Computed values

According to HISS, an interstitial H atom near the interface of a SiO₂ layer on Si(110) (depth 4.4 Å in amorphous SiO₂ measured from interface 1, 1 O bonds in the +1 charge state, 1 Si bonds in the -1 charge state, EF at VBM(Si), chemical potential from isolated H₂) (remark: one site in one model; its rebonding leaves an atom further out short of a bond; not checked against measurements) has a ΔHf (q = -1) of 2.15 eV.
According to LAK on r2SCAN geometries, an In atom (bonded to 6 O; 3.81 Å from the defect) at interstitial H (charge -1; as H on metal; nearest metals Zn at 1.6 Å, In at 2.0 Å, Zn at 2.4 Å, Zn at 2.7 Å and Zn at 3.1 Å) in non-crystalline In-Zn oxide of metal composition In:Zn = 1:1 (remark: such values missed their lab check, which had only other elements; a learned potential made the glass; usually not the lowest form at this charge; includes a lasting rearrangement of the glass) has a ¹¹⁵In C_Q of -78 MHz.
According to CCSD(T)//PBE0-D3(BJ), the gas-phase reaction Cu(acnac) → Cu + acnac (acnac: 4-methylamino-3-penten-2-onato) (remark: not checked against measurements; the program warned about an electronic state) has a BDE_298 of 364.7 kJ mol⁻¹.
At the DFT-HSE06 level, a Si_{Hf}-Oᵢ pair in hafnium oxide (Pca2₁) (charge -1, spin 1/2, about C1 symmetry, nucleus: O with 1 Si at 1.76 Å, 1 O at 1.98 Å and 2 Hf at 2.13 to 2.26 Å, part of the defect and with the most spin) (remark: this charge is never the stable one; the electron may be partly the host's own) shows a ¹⁷O A_iso of -72.5 MHz, an anisotropic part b of the ¹⁷O hyperfine interaction (A∥ = a_iso + 2b) of -82.3 MHz, a Voronoi atomic spin population ρ of 0.482 electrons, a PAW-sphere s spin population of the atom of 0.012 electrons and a p-orbital spin population in the atom's PAW sphere of 0.422 electrons.
At the harmonic transition-state theory on RPBE//rev-vdW-DF2 level, SiHCl₃* → SiCl₃* + H* on Co/Si-terminated CoSi(100) with 1.9 (Cp) per nm² already adsorbed (periodic surface cell of 1.56 square nanometres) (remark: may be too fast, as any rise to the separated fragments isn't counted; the reactant is unbound in this method, so this means little) shows a log10 kf(200 °C) in s⁻¹ of 4.6, a log10 kf(300 °C) in s⁻¹ of 6.0 and a log10 kf(400 °C) in s⁻¹ of 7.0.
At the DD-PBE0 on HSE06 geometries level, Si on B's site next to a vacancy of B in BN (F-43m) (charge 0, spin 1, about Cs symmetry, nucleus: B with 4 N at 1.53 to 1.58 Å, 1.53 Å from the atom with the most spin, mean of 2 alike) shows an isotropic hyperfine parameter a for ¹¹B of -9.51 MHz, a ¹¹B anisotropic hyperfine constant b (A∥ = a + 2b) of 1.56 MHz, a boron-11 quadrupole coupling constant (QCC) of 0.32 MHz and a Voronoi atomic spin population ρ of -0.005 electrons.
According to BEEF-vdW on rescaled rev-vdW-DF2 geometries, inward diffusion of H at the Si-terminated TaSi2(10-12) surface (1.0 H atoms/nm², from its most stable site up to 2.15 Å deep to that 2.15 to 4.3 Å deep) (remark: not checked against measurements; not the effective barrier, as the route passes a lower minimum that would trap the atom) has an ETS − EIS without zero-point energy of 0.53 eV.
According to LAK on r2SCAN geometries, a Ga atom (neighbours O at 1.82, 1.83 and 1.85 Å; H at 1.71 Å; nearest metal Zn at 3.07 Å; 1.71 Å from the defect) at an O vacancy holding one H (charge +1; as H on metal; the missing O was bonded to 3 Ga; nearest metals Ga at 1.8 Å, Ga at 1.9 Å, Ga at 2.5 Å, Zn at 3.4 Å and Zn at 3.6 Å) in non-crystalline Ga-Zn oxide of metal composition Ga:Zn = 1:2 (remark: such values missed their lab check; a learned potential made the glass; includes a lasting rearrangement of the glass) has a ⁷¹Ga C_Q of 22.8 MHz and an EFG asymmetry parameter η of 0.57.
At the DFT-HSE06 level, a Ca_{Al}-Ti_{Al} pair in wurtzite aluminum nitride (P6₃mc) (charge -1, spin 1/2, about Cs symmetry, nucleus: N with 2 Al at 1.84 Å, 1 Ti at 1.90 Å and 1 Ca at 2.26 Å, 1.9 Å from the atom with the most spin) shows a p-orbital spin population in the atom's PAW sphere of -0.013 electrons.
According to DFT-HSE06, a Be_{Ga}-Zn_{Ga} pair in α-gallium nitride (total magnetic moment 1 μB for q = -1 and 0 μB for q = -2) (remark: the pair isn't bound at some charges; such values missed their lab check) has a lattice relaxation energy in charge state -1, starting from the relaxed structure of charge state -2 of 0.46 eV, a Huang–Rhys factor for lattice relaxation after the charge-state change -2 → -1, evaluated in charge state -1 of 13, an energy of the effective phonon mode at charge -1, 1D configuration coordinate for the -1/-2 transition of 29 meV, a lattice relaxation energy in charge state -2, starting from the relaxed structure of charge state -1 of 0.76 eV, a Huang–Rhys factor for lattice relaxation after the charge-state change -1 → -2, evaluated in charge state -2 of 17 and an energy of the effective phonon mode at charge -2, 1D configuration coordinate for the -1/-2 transition of 41 meV.
At the DFT-PBEsol level, (Al, H)-codoped Hf₀.₅Zr₀.₅O₂ in the antipolar Pbca structure (6.25% cation and 3.12% anion substitution, respectively) (fully relaxed, single Hf₁₅Zr₁₅Al₂O₆₂H₂ SQS) (remark: not checked against measurements) shows an energy difference from the polar Pca2_1 phase, E − E(Pca2_1) of -1.8 meV per formula unit.
According to r2SCAN+rVV10, the band of the rock of NH2 bonded to Si (mixed with the antisymmetric Si-N stretch of NH bonded to two Si; the 3rd highest in wavenumber of 3 such; one mode per cell) at the reacting site before the step N-H* + N-Hf(NH2)3* → (N)2Hf(NH2)2* + NH3 (earlier: HfCl4 binds at N-H and loses Cl as HCl, then NH3 replaces the grafted group's Cl with NH2, releasing HCl (three times)) on β-phase Si₃N₄ (0001) surface with areal densities of 6.0 NH₂/nm² and 6.0 NH/nm² (slab model with a cell area of 1.5 nm²) (remark: not checked against measurements; less sure, as it couples to atoms that were held) has a surface-normal component of the infrared intensity per cell of 0.1 km/mol.
According to LAK ΔSCF on r2SCAN geometries, an In atom (with a share of the trapped electrons; neighbours O at 2.19, 2.26, 2.28, 2.33 and 2.39 Å; nearest metal Zn at 2.76 Å; 1.8 Å from the defect) at an O vacancy (charge 0; the missing O was bonded to 1 In and 2 Zn; nearest metals Zn at 1.8 Å, In at 1.8 Å, Zn at 1.8 Å, In at 3.4 Å and In at 3.4 Å) in amorphous In-Ga-Zn-O (In:Ga:Zn = 1:3:2) (remark: not checked against measurements; a learned potential made the glass) has an In 3d BE shift vs. mean In BE of the defect-free film of -0.34 eV.
According to r2SCAN+rVV10//rev-vdW-DF2, the reaction IrCp(CO)2* → IrCp(CO)* + CO* on Ir(111) precovered with 5.0 O per nm² (periodic surface cell of 1.61 square nanometres) (remark: the same calculation in rev-vdW-DF2 missed its lab check on clean surfaces' barriers) has a transition-state energy relative to the gas-phase reactant of -2.92 eV.
According to ωB97M-V//r2SCAN+rVV10, the reaction AsH3(g) + Cl* → AsH2* + HCl(g) (exchange with a surface group; the molecule's H atom bonds to the surface group's Cl atom, and the rest of the molecule stays on the surface) at a surface Ga atom on otherwise clean GaAs(111)A-2×2 (a neighbouring As bears H, 1.66 nm² cell) (remark: not checked against measurements) has an activation barrier from the adsorbed state of 1.50 eV, a saddle-point energy relative to the separated reactants of 0.95 eV, a reverse barrier from the adsorbed products of 0.36 eV and an energetic span of the reaction path, desorption included (largest rise from any state to a later one) of 1.59 eV.
At the PBE0-D3(BJ)//ωB97X-D3(BJ) level, gas-phase CH₃OH activation by Rh(CH₂CHCH₂)(CO) through oxidative addition to yield RhH(CH₂CHCH₂)(CH₃O)(CO) (remark: the same calculation in ωB97M-V missed its lab check on activation energies) shows a ΔH‡(298 K) relative to separated reactants on the singlet surface of 40.6 kJ mol⁻¹.